Computed values

Crystal, Space group, Functional, Result
Ir4ZnGa3, P4/mmm, DFT-PBEsol, volume 13.6 Å³/atom
NiCo₃Hf₂Si₄, P4̄m2, vdW-DF-cx, density of states within about 0.2 eV of the Fermi level 0.688 states/eV per atom; spin polarisation near the Fermi level 3.22 %; largest spin moment on one atom 0.161 μB